Within PBEsol + spin-orbit coupling, CaAu2Si2 in I4/mmm is found to have a Drude plasma frequency in the a direction of 5.3 eV and a plasma frequency ωp along c of 5.8 eV.